According to optB88-vdW on rev-vdW-DF2 geometries, an ordered monolayer of the phosphonic acid C10H6F17O3P (R-PO(OH)2 → RPO3H* + ½ H2, R = 1H,1H,2H,2H-perfluorodecyl) on unmodified copper (100) (grafting density 2.25 molecules/nm², 1 per simulation cell) (remark: this kind of calculation missed its lab check; such changes were mostly too negative; noisy by about 0.05 eV) has a ΔΦ of -0.57 eV.